When chalcopyrite zinc silicon arsenide (I-42d) (wavelength: 445) is calculated with HSE06 with independent particles, the absorption coefficient at 445 nm on HSE06's bands is 10.50 per μm and the electronic permittivity by independent particles on HSE06's bands is 9.57. When it is measured, the electronic permittivity is 10.475 (along c).